Calculated properties

HSE06-D3(BJ)//r²SCAN+rVV10 predicts that the reaction Cu(NMe2)* + Cl* + HNMe2(g) → Cu(NMe2)2* + HCl(g) at a top Cu atom (originally bonded to 4 Cl) on CuCl2(001) (1.67 nm² cell) (remark: not checked against measurements; a lower magnetic state may exist; a state may be metastable; another spin state is close in energy; its electronic state is in doubt) has a reaction energy of the ligand's uptake of 1.17 eV.
rev-vdW-DF2 gives the reaction SiH3Cl* → SiH2Cl* + H* on Si-terminated tetragonal WSi2(112) precovered with 4.0 N(CH3)2 per nm² (1.24 nm² cell) (remark: this method missed its lab check on clean surfaces' barriers) an activation barrier from the adsorbed reactant of 0.72 eV, a reverse activation barrier from the separately adsorbed products of 1.36 eV and an energy of the transition state relative to the gas-phase reactant of 0.41 eV.
r²SCAN+rVV10//rev-vdW-DF2 gives the reaction CHCCH(O)CHCCH* + O* → CHCCHCH(O)CC* + OH* on the Rh(100) surface (remark: not checked against measurements) a reaction energy (each species adsorbed separately) of 0.16 eV.
transition-state theory on RPBE//r²SCAN+rVV10 predicts that the reaction PH3(g) → PH2* + H* (dissociative adsorption; PH2 goes to the Ga atom and H to the N atom) at two top atoms that face each other across a trough (bare Ga and bare N) on clean GaN(10-10) (1.32 nm² cell) (remark: r2SCAN+rVV10 missed its lab check on barriers) has a log10 of the rate constant of crossing the barrier in s⁻¹ (from the adsorbed state, 700 °C) of 11.9 and a log10 of the rate constant of crossing the barrier in s⁻¹ (from the adsorbed state, 900 °C) of 12.1.
r²SCAN+rVV10 predicts that Hf0.5Zr0.5O2 in the polar orthorhombic Pca2_1 structure with N substituted on 3.12% and F on 3.12% of the anion sites (zero stress, one Hf16Zr16O60N2F2 special quasirandom structure (SQS)) has an effective coordination number of N of 4.0, a mean bond length of N of 2.127 Å, an effective coordination number of F of 2.9 and a mean bond length of F of 2.241 Å.
DD-r²SCAN predicts that the complex formed by a calcium dopant on an aluminum site and a zinc dopant on an aluminum site (Ca_Al–Zn_Al) in α-Al2O3 [R-3c] (most stable configuration of each charge state) (remark: the pair may not be bound; not checked against measurements) has a lowest principal value of the elastic dipole (positive if it expands the crystal) (charge -2, Fermi level at the valence band top) of 18.1 eV, a middle principal value of the elastic dipole (positive if it expands the crystal) (charge -2, Fermi level at the valence band top) of 40.3 eV and a highest principal value of the elastic dipole (positive if it expands the crystal) (charge -2, Fermi level at the valence band top) of 44.2 eV.
r2SCAN gives GaN in the flat-layer P6_3/mmc-type hexagonal structure (planarity imposed), 33.3% of cation sites occupied by Gd (on a wurtzite-phase (0001) template at +3% epitaxial strain, single quasirandom Ga32Gd16N48 supercell) (remark: not checked against measurements) a lattice constant a of 3.515 Å and a lattice constant c of 5.050 Å.
r2SCAN gives substitutional Ga on the Si site near the interface of SiO2 on the polar faces of Al0.25Ga0.75N (N-face (000-1) Al0.25Ga0.75N/a-SiO2 interface 2, site 1.2 Å into the SiO2, bonded to 1 N + 3 O) (remark: one site in one model; includes a wider rearrangement of the stack; involves a charge at which the stack's own anions bond to each other; the same calculation in HSE06 missed its lab check) a transition level above valence band of Al0.25Ga0.75N (+1/-1) of 0.83 eV.
r²SCAN ΔSCF on HSE06 geometries predicts that a Hf atom (bonded to 6 O at 1.99 to 2.59 Å and 1 H at 2.03 Å; bonded to the added H; 0.8 Å into the orthorhombic Hf0.5Zr0.5O2 from the interface) at an O vacancy with added 2 H (charge +2; at the interface) in a stack of orthorhombic Hf0.5Zr0.5O2(100) on amorphous SiO2 (remark: atoms' shifts narrowly missed their lab check; one small model of the interface; the alloy is an ordered stand-in; the frozen core made Hf's shifts 21% too large in test molecules) has a core-level Hf 4f binding-energy shift (relative to the mean line inside the orthorhombic Hf0.5Zr0.5O2 without the defect) of 0.61 eV.
r²SCAN on HSE06 geometries gives the complex formed by a magnesium dopant on an aluminum site and an oxygen dopant on a nitrogen site (Mg_Al–O_N) in w-AlN (charge +1, spin 1/2, about Cs symmetry, nucleus: N with 4 Al at 1.88 to 1.90 Å, 2.92 Å from the atom with the most spin) (remark: in a test radical the isotropic part was over 25% off the all-electron value) an isotropic ¹⁴N hyperfine coupling a of 3.15 MHz and an axial ¹⁴N hyperfine coupling b (A∥ = a + 2b) of 3.25 MHz.
rev-vdW-DF2 predicts that adsorbed ZrHCl3 on the Al-terminated ZrAl3(110) slab in the D0₂₃ structure has a net Bader charge on the adsorbate of -1.54 e, a work function change on adsorption (one adsorbate per 1.47 nm²) of 0.15 eV and a highest harmonic wavenumber of the adsorbate of 1283 cm-1.
binary-encounter-Bethe (BEB) theory on G0W0 levels//ωB97X-D3(BJ) gives gaseous SiH2Br (name: bromosilyl radical) (remark: not checked against measurements) an electron-impact ionization rate coefficient (Maxwellian electrons, kT = 2 eV) of 3.4e-16 m³/s, an electron-impact ionization rate coefficient (Maxwellian electrons, kT = 3 eV) of 2.6e-15 m³/s, an electron-impact ionization rate coefficient (Maxwellian electrons, kT = 5 eV) of 1.6e-14 m³/s and an electron-impact ionization rate coefficient (Maxwellian electrons, kT = 10 eV) of 7.2e-14 m³/s.
r2SCAN predicts that Li-doped ZnSe (F-43m, 6.25% of Zn sites substituted, 1.4×10²¹ cm⁻³) (periodic charge-neutral doping, pristine r2SCAN lattice constants, SOC not included) (remark: not checked against measurements) has a dopant scattering potential for holes (rms matrix element times cell volume, between states 0.78 Å⁻¹ apart and 0.21 eV from the band edge) of 29 eV Å³.
rev-vdW-DF2//r²SCAN+rVV10 predicts that the etch step *Y + *OH + HBr(g) → *Y-Br + H2O(g) (HBr turning OH into H2O; once the site has reacted with 1 HBr) on pristine (111) facet of bixbyite-phase Y2O3 (1.94 nm² supercell) (remark: not checked against measurements) has an activation barrier (from the adsorbed state) of 0.52 eV, a transition-state energy (relative to the separated reactants) of 0.20 eV, a reverse barrier (from the adsorbed products) of 1.07 eV and an overall barrier (largest rise from any state to a later one, desorption included) of 0.55 eV.
harmonic transition-state theory on RPBE//rev-vdW-DF2 predicts that the reaction Al(N(CH3)2)Cl* → AlCl* + N(CH3)2* on Al/Cu-terminated θ-CuAl2(101) has a log10 of the forward rate constant in s⁻¹ (200 °C) of 7.9, a log10 of the forward rate constant in s⁻¹ (300 °C) of 8.9, a log10 of the forward rate constant in s⁻¹ (400 °C) of 9.6 and a log10 of the backward rate constant in s⁻¹ (300 °C, per site at unit coverages) of 9.1.
PBEsol ΔSCF on r²SCAN+rVV10 geometries gives a surface Ti atom (bonded to 8 Si, and to F of the adsorbate; level with the adsorbate-free surface's top heavy atom) beside intact adsorbed octafluorocyclobutane on clean (001) face of TiSi2 in the C54 structure (adsorbate coverage of 0.64 per nm²) (remark: its lab check passed, but had no case like this; the thin slab distorts; the surface is metastable, as it has a lower form; its calibration, in a metal, may not carry over; at best metastable, as a reacted form is lower) a core-level Ti 2p3/2 binding energy (from the Fermi level, calibrated to one measured line) of 453.82 eV.
optB88-vdW//rev-vdW-DF2 gives the Cp loss from adsorbed molybdenocene dihydride, MoH2Cp2* → MoH2(Cp)* + (Cp)*, on H-precovered Mo(110) (11.4 H per nm²) (1.75 nm² surface supercell) (remark: the same calculation in rev-vdW-DF2 missed its lab check on clean surfaces' barriers; an adsorbate's ring lies on the surface, and has nearly left its metal; an adsorbed state may be short-lived) an activation barrier from the adsorbed reactant of 0.15 eV.
RPBE//r²SCAN+rVV10 gives the reaction F(g) → F(surface) on 29.8 F/nm² adsorbed on the initially bare 4H-SiC (11-20) surface (surface unit cell of 1.07 nm²) (remark: r2SCAN+rVV10 missed its lab check on metals; a rebuilt layer, which a real surface needn't reach) a mean reaction energy (from zero up to this coverage) of -4.48 eV.
r2SCAN gives the complex formed by a carbon dopant on a silicon site and a zirconium dopant on a silicon site (C_Si–Zr_Si) in quartz (SiO2) [P3221] (most stable configuration of each charge state) (remark: not checked against measurements) a relaxation volume (charge +1, Fermi level at the valence band top) of 16.0 Å³ and a relaxation volume (charge +1, Fermi level at the conduction band bottom) of 30.9 Å³.
r²SCAN molecular dynamics predicts that one impact of a neutral 25 eV Ne atom on Si(100)-(2×1):F with one F per dimer Si atom (normal incidence, aimed 0.1 Å from the highest Si atom, on a line passing 0.59 Å from an F 1.5 Å above the top and 0.10 Å from an Si at the top, slab at 0 K, depths below the host's highest atom, negative above it) (remark: one trajectory, not a mean) has a kinetic energy of the slab (at 0.8 fs) of 0.00 eV, a kinetic energy of the slab (at 5.1 fs) of 0.00 eV, a kinetic energy of the slab (at 9.3 fs) of 0.14 eV, a kinetic energy of the slab (at 13.4 fs) of 5.32 eV, a kinetic energy of the slab (at 15.9 fs) of 12.03 eV and a kinetic energy of the slab (at 23.6 fs) of 16.65 eV.
HISS gives an O vacancy with added H near the interface of Al2SiO5 on GaN(0001) (1.1 Å into the amorphous Al2SiO5 from interface 2, the N face, (000-1), of GaN against Al2SiO5) (remark: one site in one model; the passivant doesn't stay bonded at the defect; includes a wider rearrangement of the stack; its depth differs with its charge; the same calculation in HSE06 missed its lab check) a transition level above valence band of GaN (+3/+1) of 2.89 eV.
ωB97M-V//PBE0-D3(BJ) predicts that the gas-phase reaction AlMeCl2(OMe2) → AlMeCl2 + Me2O (remark: this method missed its lab check) has a Gibbs energy of reaction at 500 K and 1 bar of 33 kJ/mol and a Gibbs energy of reaction at 700 K and 1 bar of 0.0 kJ/mol.
r2SCAN predicts that Hf1 N1 [Fm-3m] ((110)[1-10] shear loading, all other σij = 0) (remark: past the first instability in r2SCAN) has a stiffness of the softest long-wavelength acoustic wave (at 10.5% shear strain) of 74.0 GPa and a stiffness of the softest long-wavelength acoustic wave (at 14% shear strain) of 33.3 GPa.
rev-vdW-DF2 predicts that the band of the symmetric N-H stretch of NH2 bonded to Si (one mode per cell) at the reacting site after the step Ru(chd)(CO)3 → Ru(chd)(CO)2* + CO (chd = 1,3-cyclohexadiene) on β-Si3N4(0001) with 6.0 NH2 and 6.0 NH per nm² (1.5 nm² cell) (remark: not checked against measurements; the product may have lower forms) has an infrared intensity (per cell, field normal to the surface) of 2.1 km/mol.
r2SCAN predicts that vanadium (V, which isn't a vacancy) on Ti's site in rutile TiO2 [P42/mnm] (net spin 0 μB at charge +1 and 1 μB at charge 0) (remark: depends on the cell's size; the host also self-traps holes; such energies were too low in their lab check) has a vertical emission energy if radiative (hole capture at charge 0) of 0.42 eV.
RPBE//rev-vdW-DF2 gives the reaction Ni(dmap)2* → Ni(CH3N(CH3)CH2C(CH3)O)(dmap)* + H* on Al/Ni-terminated NiAl(110) precovered with 4.9 Al(CH3) per nm² (1.64 nm² cell, dmap: 1-dimethylamino-2-propoxide) (remark: the barrier may be too high, as the path starts above the reactants' lowest state; any barrier to entering the layer is left out; the top lies below the separated reactants or products) an energy of the transition state relative to the gas-phase reactant of 2.83 eV.
r²SCAN+rVV10 predicts that a gain peak (mostly the antisymmetric C-H stretch of CH3 bonded to N; the lower in wavenumber of 2 such) in the infrared difference spectrum (after less before, reacting groups only, field normal to the surface, 20 cm-1 line width) of the step Hf(NMe2)4 → Hf(NMe2)3* + NMe2* on Ru(0001), with a quarter layer of O in hcp hollows (2×2) (1.0 nm² cell) (remark: not checked against measurements; the product may have lower forms) has an infrared intensity gained (per cell, as that of one line of the same height) of 5.7 km/mol.
ωB97X-D3(BJ) predicts that gaseous Sn(Me-amd)2 (name: bis(N,N'-dimethylacetamidinato)tin) has a shortest Sn-N distance (center to ligand) of 2.176 Å, a longest Sn-N distance (center to ligand) of 2.364 Å, a smallest N-Sn-N angle of 58 degrees and a largest N-Sn-N angle of 126 degrees.
ωB97M-V//ωB97X-D3(BJ) gives gaseous Ni(NH2NH)(EtCp) an energy of the triplet relative to the singlet of 18.4 kJ/mol.
binary-encounter-Bethe (BEB) theory on G0W0 levels//ωB97X-D3(BJ) gives gaseous PBr3 (name: phosphorus tribromide) (remark: not checked against measurements) an electron-impact ionization rate coefficient (Maxwellian electrons, kT = 2 eV) of 5.4e-16 m³/s, an electron-impact ionization rate coefficient (Maxwellian electrons, kT = 3 eV) of 4.5e-15 m³/s, an electron-impact ionization rate coefficient (Maxwellian electrons, kT = 5 eV) of 2.8e-14 m³/s and an electron-impact ionization rate coefficient (Maxwellian electrons, kT = 10 eV) of 1.3e-13 m³/s.
ωB97M-V/SMD//B3LYP-D4 gives the wet-etch scission of the Si-N bond in the silicon-rich nitride cluster Si(SiH3)3-NHSiH3 by H3PO4 (direct mechanism with no adduct intermediate, 3 additional explicit waters, etchant concentration 1 mol/L) (remark: this method missed its lab check; no saddle was found, so a constrained structure stands in for it) a Gibbs energy of the transition state relative to the separated reactants (Si-O forms and Si-N breaks, 25 °C) of 56.5 kJ/mol.
r²SCAN+rVV10 gives NH2/Cu(110), clean surface (adsorbed as the whole molecule, 0.93 per square nanometre) a shortest bond from adsorbate N to surface Cu of 1.93 Å and a largest change in N-H bond length on adsorption of -0.012 Å.